Task: estimate the r²SCAN, from the optical spectrum result for calcium diantimonide (CaSb2) (P2_1/m).
Answer: plasma frequency of the Drude term 1.88 eV